DFT results

| Compound | Symmetry | Case | Functional | Remark | Result |
|---|---|---|---|---|---|
| Cu (copper) | Fm3̄m, cubic | complex of an interstitial B atom and a substitutional S_Cu defect, periodic simulation cell of 108 sites | PBEsol on rescaled r2SCAN geometries | not checked against measurements; the lone B has another site of nearly the same energy; only an order of magnitude, with no vibrational entropy | log₁₀ Keq for the pairing reaction X + Y ⇌ XY at 100 °C (dilute limit, concentrations normalized per host atom) 7.8; log₁₀ Keq for the pairing reaction X + Y ⇌ XY at 400 °C (dilute limit, concentrations normalized per host atom) 4.7 |
| interstitial F in amorphous InGaZnO4 (cooled at 270 K/ps) | - | at a site where it rests at charge -1 as a fluoride ion, with F bonded to In at 2.09 Å, Zn at 2.14 Å, In at 2.35 Å, Fermi level at the conduction band minimum, against ½F2 | HISS | a learned potential made the glass; not checked against measurements; one site in one model | energy of formation for charge state -1 -3.49 eV |
| an isolated pair of neutral He and Zn atoms | - | lowest electronic state found, spin-unrestricted | scalar-relativistic r2SCAN | - | S² expectation value at an internuclear distance of 0.05 Å 2.01; S² expectation value at an internuclear distance of 0.07 Å 2.00; S² expectation value at an internuclear distance of 0.1 Å 2.00; S² expectation value at an internuclear distance of 0.125 Å 2.00; S² expectation value at an internuclear distance of 0.15 Å 2.00; S² expectation value at an internuclear distance of 0.2 Å 2.00 |
| Cu3Au-type VIr₃ | - | - | PBEsol + Boltzmann transport with electron-phonon scattering | the same calculation in r2SCAN missed its lab check | intrinsic (phonon-limited) resistivity ρ at 295 K 11.1 micro-ohm cm; electron mean free path λ at 295 K, from the ρλ product and the phonon-limited resistivity 9.24 nm |